DFT results

compound; symmetry; system; functional; remark; result; experiment
Ga3MgEr; Imma; -; a learned potential, at 300 K with vibrations, on a structure that the potential relaxed and DFT didn't; -; volume at 300 K from a machine-learned potential including vibrational effects 19.36 Å3/atom; -
CaAl2Si2-type Mg2BaAs2; -; temperature: 300, bands: hse06, carriers: electrons, doping: 19; AMSET (r2SCAN's bands fitted to HSE06's, with spin-orbit coupling); -; "electron mobility at 300 K (AMSET) 57 cm² V⁻¹ s⁻¹; AMSET electron mobility along the second-best axis at 300 K 77 cm² V⁻¹ s⁻¹; ratio of POP to total scattering rate for electrons in the pristine crystal at T = 300 K 97 %; Fröhlich scattering rate for electrons in the pristine material at 300 K 79.0 per ps; electron drift mobility μ computed using AMSET at a carrier density of 10¹⁹ cm⁻³ and 300 K 94 cm² V⁻¹ s⁻¹; electron conductivity σ_n at 300 K (10¹⁹ electrons/cm³, AMSET) 151 S/cm"; -
MoVRbO6; P1; -; HSE06; -; static k value 22.9; -
MgTlCl3; P63/mmc; -; r2SCAN+rVV10; -; "frequency of the lowest Γ-point optical mode -37 cm^-1; highest zone-centre vibrational frequency including the LO shift 369 cm^-1"; -
SbF3; C2221; -; the Bethe-Salpeter equation (on r2SCAN's bands); -; "lowest singlet exciton binding energy from the Bethe–Salpeter equation 1.379 eV; splitting between the lowest singlet and the lowest bright exciton 0.000 meV; total oscillator strength per unit volume of the lowest-energy bright exciton 6.79 per nm³; lowest bright exciton oscillator strength for optimally polarised light 20.4 per nm³; exciton singlet–triplet splitting 1375.8 meV"; -
ordered Sn0.5Ge0.5I2; P2/c; -; derived from a calculation of effective masses (r2SCAN on HSE06+D3's structure, without spin-orbit coupling); -; ⟨m_h*⟩ parallel to the layers (r²SCAN) 0.86 m_0; -
RhSc6Te2; P-62m; -; r2SCAN+rVV10; -; "calculated density 5.32 g/cm³; E_compound − E_competing phases -2 meV/atom; cohesive energy per atom 4.89 eV per atom; density of states at the Fermi level 0.91 per eV per atom"; -
vacancy-ordered double perovskite PtRb2Br6; Fm-3m; -; r2SCAN+rVV10, averaged at 300 K; -; mean hole effective mass m_h* 1.44 m_0; -
CuLiS; P63/mmc; -; r2SCAN+rVV10 with independent particles and HSE06's gap; -; "independent-particle electronic dielectric constant 6.60; difference in optical absorption threshold between polarizations 1.77 eV; maximum theoretical power conversion efficiency (PCE) of a solar absorber layer 500 nm thick 18.6 %; α(589 nm) 0.00 per μm"; -
ZnSnB2O6; R-3; -; r2SCAN; -; calculated band gap E_g 3.90 eV; -
Th2Se5; P42/nmc; -; rev-vdW-DF2; -; ΔE_f -1.61 eV per atom; -
xenotime-type LuPO4; -; -; r2SCAN; -; "calculated density 6.52 g/cm³; E_compound − E_competing phases -177 meV/atom; cohesive energy per atom 6.44 eV per atom"; density = 6.53 g/cm³
Ac2O2Te; P-3m1; -; r2SCAN+rVV10; -; "calculated density 8.22 g/cm³; E_compound − E_competing phases 126 meV/atom; cohesive energy per atom 6.37 eV per atom"; -
LiNaTeO4; P2/m; -; HSE06; -; calculated minimum direct energy gap 4.15 eV; -
CdPd2Li; P4/mmm; -; phonons alone in r2SCAN, at 300 K; -; mean free path of conduction electrons at 300 K with the r2SCAN meta-GGA 29.7 nm; -
ScLaSe3; Cmcm; -; rev-vdW-DF2; -; calculated density 5.62 g/cm³; -
Rh3RuAs12; R-3; -; r2SCAN; -; "calculated density 7.09 g/cm³; E_compound − E_competing phases 14 meV/atom; cohesive energy per atom 4.01 eV per atom; density of states at the Fermi level 0.32 per eV per atom"; -
α-LiNH2; I-4; -; HSE06; -; calculated minimum direct energy gap 5.16 eV; -
Bi2AgSrO6; Cmmm; wavelength: 633, thickness: 200; PBEsol; -; "b* (yellowness/blueness) -5; C* (CIE L*C*h) 6; solar absorptance α_s (flat surface) 75 %; visible light transmittance of a film 200 nm thick 4 %; width of the energy window where the principal components of Re ε differ in sign 0.00 eV; difference in %R between polarizations (λ = 633 nm) 6 points"; -
KCuThTeS2; Cmcm; -; r2SCAN, of the electrons alone, at long wavelengths; -; birefringence 0.612; -
VSnKO4; P213; -; r2SCAN+rVV10; -; "calculated density 3.60 g/cm³; cohesive energy per atom 5.07 eV per atom"; -
MoGa2O6; P321; -; r2SCAN+U; -; ΔE_f -1.97 eV per atom; -
In2BeF4; Pnma; -; r2SCAN with independent particles and HSE06's gap, where absorption reaches 1 per μm; by direct transitions alone, 0.32 eV above the indirect gap; photon energy at α = 1 × 10⁴ cm⁻¹ 3.39 eV; -
r-BS; -; temperature: 300, carriers: holes, doping: 19; r2SCAN; -; electronic dielectric constant supplied to AMSET 5.9; -
RuTeSe; P213; -; HSE06; -; calculated minimum direct energy gap 1.37 eV; -
BeBrCl; Pmm2; -; HSE06; -; calculated minimum direct energy gap 5.39 eV; -
AlCdSbSe; Pmn21; -; r2SCAN+rVV10; -; atomic volume 28.6 Å3/atom; -
CsCl-type IrSc; -; -; linear response in PBEsol; -; electron-phonon coupling constant 0.04; -
CdPd2LuSb2; P-4m2; -; PBEsol; -; "Allen–Dynes logarithmic average frequency 11.4 meV; twice the first moment of the Eliashberg function α²F(ω) 45 meV²"; -
KBF4; F-43m; -; r2SCAN+rVV10; without LO-TO splitting; highest-frequency Γ mode without LO–TO splitting 1084 cm^-1; -
Bi2SnSr; P4/mmm; -; r2SCAN+rVV10; -; total magnetic moment per atom 0.00 μ_B/atom; -
ZnRu; P4/nmm; -; r2SCAN; -; "ξ_0 (clean limit, r2SCAN) 3518 nm; r2SCAN London penetration depth λ_L in the clean limit 70 nm; twice the first moment of the Eliashberg function α²F(ω) 145 meV²; logarithmic average phonon frequency ω_log in r2SCAN 10.6 meV"; -